Q: What does r2SCAN+rVV10//rev-vdW-DF2 give for the reaction HCOOH* → HCO* + OH* on Ru(0001) precovered with 1.9 chd per nm² (1.59 nm² cell, chd: 1,3-cyclohexadiene) (remark: the same calculation in rev-vdW-DF2 missed its lab check on clean surfaces' barriers; any barrier to entering the layer is left out)?
A: The ETS relative to the gas-phase reactant is -0.66 eV.

Q: What does RPBE//rev-vdW-DF2 give for the reaction Si2H6* → 2 SiH3* on Rh(111) precovered with 2.5 Me-amd per nm² (1.57 nm² cell, Me-amd: N,N'-dimethylacetamidinate) (remark: the path may rise further; only an estimate, as no saddle converged; further bonds break past the saddle)?
A: The ETS relative to the gas-phase reactant is 0.43 eV.

Task: estimate the optB88-vdW//rev-vdW-DF2 result for the dissociation of adsorbed SiH4 into adsorbed SiH3 and adsorbed H on the Si-terminated (011) surface of IrSi (b < a < c setting) precovered with 8.9 Cl per nm² (lateral cell area: 1.57 nm²) (remark: the same calculation in rev-vdW-DF2 missed its lab check on clean surfaces' barriers; any barrier to entering the layer is left out).
Answer: ETS relative to the gas-phase reactant 0.29 eV

Task: estimate the r2SCAN+rVV10//rev-vdW-DF2 result for the reaction SiH3CH3* → CH3* + SiH3* on Si-terminated PtSi(011) (axes b < a < c) precovered with 17.7 Pt per nm² (lateral cell area: 1.58 nm²) (remark: the same calculation in rev-vdW-DF2 missed its lab check on clean surfaces' barriers; only an estimate, as no saddle converged).
Answer: ETS relative to the gas-phase reactant 0.01 eV

Q: What does RPBE//rev-vdW-DF2 give for the reaction Sc(acac)3* → Sc(CH3C(O)CHC(CH2)O)(acac)2* + H* on Al/Sc-terminated Al3Sc(111) precovered with 3.4 C2H5 per nm² (2.03 nm² cell, acac: acetylacetonate) (remark: any barrier to entering the layer is left out)?
A: The ETS relative to the gas-phase reactant is 4.18 eV.

Task: estimate the optB88-vdW//rev-vdW-DF2 result for the reaction CO2* → CO* + O* on Ni/Si-terminated NiSi(111) precovered with 8.6 CO per nm² (1.16 nm² cell) (remark: the same calculation in rev-vdW-DF2 missed its lab check on clean surfaces' barriers; any barrier to entering the layer is left out).
Answer: ETS relative to the gas-phase reactant -0.07 eV

Task: estimate the rev-vdW-DF2 result for Si2H6* scission to SiH3SiH2* + H* over Ni-terminated δ-phase Ni2Si (100) (lattice axes b < a < c) carrying 2.9 preadsorbed CH2CHCH2 per nm² (lateral cell area: 1.05 nm²) (remark: this method missed its lab check on clean surfaces' barriers; the layer rearranges into a higher form than its reference, and a lower one may exist).
Answer: ETS relative to the gas-phase reactant -1.75 eV and change in transition-state energy from the clean surface, with both energies relative to the gas 1.23 eV

Task: estimate the RPBE//rev-vdW-DF2 result for the reaction SiI3OCH(CH3)2* → CH3CH(CH3)O* + SiI3* on Si-terminated C49-TiSi2(021) (axes a < c < b) (remark: only an estimate, as no saddle converged; further bonds break past the saddle).
Answer: ETS relative to the gas-phase reactant 1.04 eV

Q: What does RPBE//rev-vdW-DF2 give for the reaction TiCpCl3* → TiCpCl2* + Cl* on Al-terminated Al3Ti(110) precovered with 5.0 C2H5 per nm² (1.4 nm² cell) (remark: the program warned about an electronic state; the layer rearranges into a higher form than its reference, and a lower one may exist)?
A: The ETS relative to the gas-phase reactant is 1.57 eV.

Task: estimate the optB88-vdW//rev-vdW-DF2 result for the reaction CH3CH2I* → CH2CH2I* + H* on Ir(111) precovered with 1.9 (EtCp) per nm² (1.61 nm² cell) (remark: the same calculation in rev-vdW-DF2 missed its lab check on clean surfaces' barriers; any barrier to entering the layer is left out; further bonds break past the saddle).
Answer: ETS relative to the gas-phase reactant -0.65 eV

Q: What does r2SCAN+rVV10//rev-vdW-DF2 give for the reaction WCl6* → WCl5* + Cl* on Si-terminated tetragonal WSi2(112) precovered with 4.8 CH3 per nm² (lateral cell area: 1.24 nm²) (remark: the same calculation in rev-vdW-DF2 missed its lab check on clean surfaces' barriers; the barrier may be too high, as the path starts above the reactants' lowest state; the layer rearranges into a higher form than its reference, and a lower one may exist; any barrier to entering the layer is left out)?
A: The ETS relative to the gas-phase reactant is -0.41 eV.

Q: What does r2SCAN+rVV10//rev-vdW-DF2 give for the surface reaction SiHCl3_ad → SiCl3_ad + H_ad on Si-terminated TaSi2(10-12) in the presence of 6.5 coadsorbed I per nm² (lateral cell area: 1.53 nm²) (remark: the same calculation in rev-vdW-DF2 missed its lab check on clean surfaces' barriers; the barrier may be too high, as the path starts above the reactants' lowest state; the surface itself rearranges; the layer rearranges into a higher form than its reference, and a lower one may exist; the search may have missed a lower arrangement of the layer)?
A: The ETS relative to the gas-phase reactant is 2.83 eV.

Q: What does RPBE//rev-vdW-DF2 give for the reaction RuCp2* → Ru(cyclo[CCHCHCHCH])(Cp)* + H* on Al/Ru-terminated RuAl(110)?
A: The ETS relative to the gas-phase reactant is 0.72 eV.

Q: What does r2SCAN+rVV10//rev-vdW-DF2 give for SiHCl3* → SiHCl2* + Cl* on Si-terminated NiSi2(111) with 8.7 Cl nm⁻² preadsorbed (lateral cell area: 1.15 nm²) (remark: the same calculation in rev-vdW-DF2 missed its lab check on clean surfaces' barriers; the barrier may be too high, as the path starts above the reactants' lowest state; the surface itself rearranges; the layer rearranges into a higher form than its reference, and a lower one may exist)?
A: The ETS relative to the gas-phase reactant is 2.82 eV.

Task: estimate the rev-vdW-DF2 result for N2H4* dissociation to NH2NH* + H* on CH2CHCHCH2/Mo(110) with 1.8 CH2CHCHCH2 species/nm² (lateral cell area: 1.12 nm²) (remark: this method missed its lab check on clean surfaces' barriers; the layer has a lower arrangement that the search missed; any barrier to entering the layer is left out).
Answer: ETS relative to the gas-phase reactant -0.91 eV

Task: estimate the r2SCAN+rVV10//rev-vdW-DF2 result for the formation of Co(CO)3* and CH2CHCH2* from Co(CH2CHCH2)(CO)3* on the Co/Si-terminated (100) facet of CoSi already carrying 14.1 Si adatoms per nm² (lateral cell area: 1.56 nm²) (remark: the same calculation in rev-vdW-DF2 missed its lab check on clean surfaces' barriers; the barrier may be far too high, as the path may not begin at the reactant's lowest pose; the surface itself rearranges; the energy of spin polarization is rev-vdW-DF2's; DFT didn't follow the whole path; the slab's lower magnetic state isn't used).
Answer: ETS relative to the gas-phase reactant 0.28 eV